First-principles data

| Compound | Symmetry | Theory | Remark | Result |
|---|---|---|---|---|
| rhombohedral CsGeI<sub>3</sub> | - | PBEsol+D3 | doubtful: this method may have relaxed the cell to another structure than the given one | Voigt–Reuss–Hill shear modulus 14.49 GPa; E<sub>Hill</sub> 36.26 GPa; C<sub>11</sub> 43.97 GPa; C<sub>12</sub> 13.74 GPa; C<sub>13</sub> 16.77 GPa |
| Hg<sub>4</sub>Se<sub>3</sub>Te | #156 | SevenNet-0+D3(BJ) (machine-learned potential) | - | Voigt–Reuss–Hill shear modulus 3.73 GPa; E<sub>Hill</sub> 10.88 GPa; C<sub>11</sub> 49.69 GPa; C<sub>12</sub> 44.24 GPa; C<sub>13</sub> 38.56 GPa; C<sub>33</sub> 62.73 GPa |